First-principles data

1. HfRuZr₄ (space group P4/mmm): HSE06 DOS within ~0.2 eV of EF 0.773 states/eV per atom, Voigt–Reuss–Hill shear modulus 59.91 GPa, Hill-averaged Young's modulus 153.1 GPa, single-crystal elastic constant C11 235.3 GPa, single-crystal elastic constant C12 52.58 GPa, single-crystal elastic constant C13 79.77 GPa
2. Ag₂Ga₂LaMg (space group P-3m1): AM05 DOS within ~0.2 eV of EF 0.585 states/eV per atom
3. B₄VZr₂ (space group Immm): PBEsol DOS within ~0.2 eV of EF 0.420 states/eV per atom
4. BaPdSnZn₂ (space group Imm2), pressurized to 2 GPa: HSE06 DOS within ~0.2 eV of EF 0.278 states/eV per atom
5. tungsten mononitride (space group Pnma): LDA DOS within ~0.2 eV of EF 0.390 states/eV per atom, total energy with respect to the WC structure type -120.2 meV/atom
6. V3B4 (space group Immm), -2% uniaxial strain along [100]: PBEsol DOS within ~0.2 eV of EF 0.403 states/eV per atom, ΔE vs. the undeformed cell 6.542 meV/atom, uniaxial normal stress (compression negative) -12.68 GPa
7. Ba₄PPt (space group P2/m), under biaxial strain of +1% in the (010) plane, other dimensions fixed: PBEsol DOS within ~0.2 eV of EF 0.680 states/eV per atom, ΔE vs. the undeformed cell 0.917 meV/atom, average in-plane normal stress (+ tensile, − compressive) 0.312 GPa
8. NiAs-type niobium(II) sulfide (space group P6₃/mmc), under biaxial strain of +3% in the (10-10) plane, other dimensions fixed: PBEsol DOS within ~0.2 eV of EF 0.716 states/eV per atom, ⟨vF⟩ 4.907 10⁵ m/s, ΔE vs. the undeformed cell 36.86 meV/atom, average in-plane normal stress (+ tensile, − compressive) 12.15 GPa
9. CoRuSi₂Zr (space group I-4m2): WC DOS within ~0.2 eV of EF 0.489 states/eV per atom
10. TiRhCuSi2 (space group I-4m2), on the lattice of ZrRhCuSi2: revTPSS DOS within ~0.2 eV of EF 0.549 states/eV per atom
11. MgSr₅ (space group P4/mmm): PBEsol DOS within ~0.2 eV of EF 1.302 states/eV per atom, Voigt–Reuss–Hill shear modulus 5.95 GPa, Hill-averaged Young's modulus 15.65 GPa, single-crystal elastic constant C11 24.45 GPa, single-crystal elastic constant C12 3.99 GPa, single-crystal elastic constant C13 13.62 GPa
12. BaAuPb3 (space group I4mm): MS0 DOS within ~0.2 eV of EF 0.335 states/eV per atom
13. Cr5Ta (space group P6/mmm): HSE06 (remark: doubtful: differences from other cells or methods may come from unequal k-meshes, smearings or other settings) DOS within ~0.2 eV of EF 0.488 states/eV per atom
14. La₂RhTe (space group R-3m): PBEsol+SOC DOS within ~0.2 eV of EF 0.626 states/eV per atom
15. AuIn₂Pd (space group P-3m1), under biaxial strain of +3% in the (0001) plane, other dimensions fixed: HSE06 DOS within ~0.2 eV of EF 0.367 states/eV per atom, ⟨vF⟩ 10.36 10⁵ m/s, ΔE vs. the undeformed cell 20.11 meV/atom, average in-plane normal stress (+ tensile, − compressive) 4.694 GPa
16. TiVMo2N2 (space group Imm2): r2SCAN DOS within ~0.2 eV of EF 0.494 states/eV per atom, unscreened plasma energy averaged over polarisation directions 4.340 eV, ρ × λ (directional average) 10.84 10⁻¹⁶ Ω m²